DFT results

At the r2SCAN + T-matrix and Boltzmann transport level, Mg_Ga in monoclinic gallia (octahedral Ga site, charge -1, no free-carrier scattering, 1e20 defects/cm³, averaged over directions) (remark: this method missed its lab check on dopants that give free carriers; the defect's scattering is probably a little low; probably a little high, from the phonon mesh) shows a loss of lattice thermal conductivity (LTC) at room temperature of 4.5 % and a defect contribution to the thermal resistivity at room temperature of 2.5 m K/kW.
At the HSE06 (partly with r2SCAN force constants) + T-matrix and Boltzmann transport level, Nb_Si in diamond cubic silicon (space group Fd3̄m) (charge +1, Nb relaxed off the site, no free-carrier scattering, 1e20 defects/cm³) (remark: the same calculation in r2SCAN missed its lab check on dopants that give free carriers; from a small supercell, whose images affect the defect strongly) shows a loss of lattice thermal conductivity (LTC) at room temperature of 61 % and a defect contribution to the thermal resistivity at room temperature of 9.0 m K/kW.